DFT results

r2SCAN run on Ba₃Ge₄ (No. 71) finished: lattice parameter a = 4.292 angstrom, unit cell dimension b = 5.080 angstrom, unit cell dimension c = 19.67 angstrom, ρ = 5.440 g/cm³, avg. NN distance rNN = 2.956 angstrom, min. internuclear distance = 2.575 angstrom
PBEsol run on ZrP₂O₆F₂, neutral P vacancy in a sheet, simulation box of 33 atoms finished: IP = 6.49 eV
PBEsol run on Zn₂CuAg (No. 74) (remark: doubtful: the cell and its end members may not have kept one structure) finished: mixing energy relative to ZnAg and ZnCu in the Fd3̄m structure = 30.40 meV per atom
r2SCAN+D3(BJ) run on Hf₂Sn₂S₅Se₃ (No. 156), Cl incorporated on the S sublattice (site 4 of 5), 1/15 substitution finished: lattice parameter a = 3.707 angstrom, unit cell dimension c = 24.16 angstrom, ⟨d⟩ from the doped site to its 3 NNs = 2.769 angstrom, atomic volume change ΔΩ/Ω0 = 0.771 %
r2SCAN run on Sc₅Se₈ (No. 12), neutral native Sc interstitial, simulation box of 26 atoms (remark: doubtful: the result may have an error that comes from the set-up or the analysis) finished: largest displacement magnitude among host-lattice atoms = 4.660 angstrom
r2SCAN run on rhombohedral BaCeO3 (R-3c), (11-20) surface, 12.5 Å film finished: theoretical minimum direct band gap = 2.287 eV [expt.: bulk BaCeO3 (Pnma): optical gap = 3.1 eV (powder, onset of absorption edge, air-annealed, optical transmission)]
BEEF-vdW run on Al₅GaSi₆P₆ (No. 8) finished: harmonic mean of the directional hole effective masses = 0.322 m_0, mixing energy relative to AlSiP and GaSiP in the R3m structure = -2.698 meV per atom
r2SCAN run on ordered ScAs₀.₅Sb₀.₅ (No. 123), Bi incorporated on the As sublattice, 1/8 substitution finished: lattice parameter a = 4.048 angstrom, unit cell dimension c = 5.727 angstrom, ⟨d⟩ from the doped site to its 6 NNs = 2.997 angstrom, atomic volume change ΔΩ/Ω0 = 1.669 %
PBEsol+D3(BJ) run on BaSrPBr (R3m), (11-20) surface, 6.8 Å film finished: electron affinity χ = 2.43 eV
HSE06 run on Sn₃Ge₄ (No. 1) finished: density of electronic states g(E) within roughly 0.4 eV on either side of the Fermi level = 0.043 states/eV per atom
PBEsol run on Al6N5P (P31m), Ge substituting for P, 1 in 6 finished: substitution energy = 3.51 eV
PBEsol run on Ru₂RhCo₅ (No. 156), Fe incorporated on the Ru sublattice (site 1 of 2), 12.5% Fe doping (remark: doubtful) finished: density of electronic states g(E) within roughly 0.4 eV on either side of the Fermi level = 1.155 states/eV per atom, spin polarization ratio near the Fermi energy = -10.05 %, net magnetic moment of the simulation cell (spin only) = 23.3 Bohr magnetons, maximum site-projected spin moment = 1.767 Bohr magnetons
r2SCAN run on LaY₂Sc₃O₉ (No. 1), Hf incorporated on the Y sublattice (site 1 of 2), 1/4 substitution finished: lattice parameter a = 3.323 angstrom, unit cell dimension b = 7.083 angstrom, unit cell dimension c = 8.469 angstrom, atomic volume change ΔΩ/Ω0 = -1.266 %
SG4 run on In₆N₂P₃As (No. 156), Se incorporated on the P sublattice (site 1 of 3), 1/9 substitution finished: substitution energy = -0.61 eV
PET-MAD-S 1.6 (machine-learned potential) run on ZrTaAlC (No. 186), (101̄0) facet, 13.7-Å-thick slab finished: surface energy per unit area = 2.65 J/m²
HSE06 run on V2WMo2 (R-3m), (0001) surface, 8.9 Å film finished: density of electronic states g(E) within roughly 0.2 eV on either side of the Fermi level = 0.735 states/eV per atom
r2SCAN run on LaZnAsN (No. 186), (112̄0) facet, 6.0-Å-thick slab finished: E_vac − EF = 4.14 eV
r2SCAN+SOC run on Ta₂TiSiC₄ (No. 156) finished: density of electronic states g(E) within roughly 0.4 eV on either side of the Fermi level = 0.369 states/eV per atom
rev-vdW-DF2 run on NbTeI3 (P2/c), sheet, 2 layers finished: me* = 0.80 m_0
PBEsol run on TiMoSn (No. 139) finished: theoretical bandgap energy = 0.00 eV
HSE06 run on MoNi₈ (No. 139), neutral H interstitial, simulation box of 27 atoms finished: density of electronic states g(E) within roughly 0.4 eV on either side of the Fermi level = 0.630 states/eV per atom
PBEsol run on AgCu₂Al (No. 99), neutral Al vacancy, simulation box of 32 atoms finished: density of electronic states g(E) within roughly 0.4 eV on either side of the Fermi level = 0.288 states/eV per atom
HSE06+D3(BJ) run on Ta₄MoSe₁₀ (No. 8), neutral Se vacancy (site 1 of 10), 45-atom supercell, referenced to the pure elements (remark: doubtful: it includes the strain energy of another functional's geometry) finished: defect formation enthalpy ΔHf = 3.11 eV
PET-OMat-S (machine-learned potential) run on HgZn2Te3 (P3m1), (11-20) surface, 4.4 Å film finished: surface energy per unit area = 0.13 J/m²